Simulation summary

* LaTeCl (P4/nmm): r²SCAN+rVV10 theoretical density 5.89 g/cm^3, decomposition energy (negative if stable) -24 meV per atom, E_coh 5.05 eV atom⁻¹
* ZnBeAlF7 (P21/m): r²SCAN theoretical density 3.21 g/cm^3, E_coh 4.82 eV atom⁻¹
* Lu2OCl4 (P42/nnm): r²SCAN theoretical density 5.23 g/cm^3, decomposition energy (negative if stable) 169 meV per atom, E_coh 5.13 eV atom⁻¹
* Cu2BeI4 (I41/a): r²SCAN+rVV10 theoretical density 4.73 g/cm^3, E_coh 2.83 eV atom⁻¹
* SrHgI (R-3m): r²SCAN theoretical density 5.86 g/cm^3, decomposition energy (negative if stable) 97 meV per atom, E_coh 2.33 eV atom⁻¹, N(EF) 0.44 per eV per atom
* CaIr2B2 (Fddd): r²SCAN theoretical density 10.12 g/cm^3, decomposition energy (negative if stable) -99 meV per atom, E_coh 6.50 eV atom⁻¹, N(EF) 0.14 per eV per atom
* TlPbLaF6 (Imm2): r²SCAN theoretical density 6.78 g/cm^3, decomposition energy (negative if stable) 39 meV per atom
* cubic SrF2 (Fm-3m): r²SCAN+U theoretical density 4.30 g/cm^3; vs expt.: density 4.24 g/cm³ (fluorite)